First-principles data

[DD-PBE0 on HSE06 geometries] bixbyite In2O3 (Ia-3), Mg on In's site, charge 0, spin 1/2, on the In site with 6 O at a mean 2.19 Å, about C2 symmetry, nucleus: In with 6 O at 2.12 to 2.24 Å, 4.45 Å from the atom with the most spin, mean of 2 alike (remark: a lower, rearranged state exists): quadrupolar coupling constant C_Q of ¹¹⁵In = 141 MHz, site spin magnetisation (Voronoi-cell integration) = 0.000 electrons
[r2SCAN on HSE06 geometries] IGZO (InGaZnO4) (P2/m), indium–oxygen divacancy (VIn–VO), Ga and Zn ordered in rows, charge 0, spin 1/2, on the In site with 6 O at a mean 2.19 Å and the O site with 3 In and 1 Zn at a mean 2.12 Å, about Cs symmetry, nucleus: In with 6 O at 2.15 to 2.21 Å, 3.82 Å from the atom with the most spin: quadrupolar coupling constant C_Q of ¹¹⁵In = 138 MHz, site spin magnetisation (Voronoi-cell integration) = 0.000 electrons